Computed values

bcc Fe (space group Im-3m, cubic), (110)-oriented surface, 17.7 Å film / r2SCAN / net spin moment: 2.7 μB/atom
PdNiSi<sub>2</sub> (space group Pmn2<sub>1</sub>, orthorhombic), (100)-oriented surface, 6.8 Å film / PBE / near-Fermi-level density of states (DOS, window half-width ≈ 0.2 eV): 0.401 states/eV per atom
B1 PbS, (001)-oriented surface, 12.0 Å film / PBE / electron affinity (EA): 3.1 eV; vs lab value: PbS (Fm-3m): electron affinity 4.6 eV (300 K)
ZnSnO3 (space group C2/m), (100) surface, 12.6 Å film / PBEsol / electron affinity (EA): 5.7 eV
GaAl<sub>4</sub>As<sub>3</sub>Sb<sub>2</sub> (space group R3m, rhombohedral) / PBEsol / bulk elastic modulus: 62 GPa
ZrNbCN (space group P3m1, trigonal), (11-20)-oriented surface, 6.2 Å film / PBE (remark: doubtful: it includes the strain energy of another functional's geometry) / γ<sub>surf</sub>: 3.0 J m-2
rutile MoO<sub>2</sub>, (001)-oriented surface, 4.8 Å film / PBE (remark: doubtful: a missing or small moment may come from starting with too little spin, or none) / γ<sub>surf</sub>: 1.3 J m-2
fcc Co, (001)-oriented surface, 15.7 Å film / PBEsol / net spin moment: 1.7 μB/atom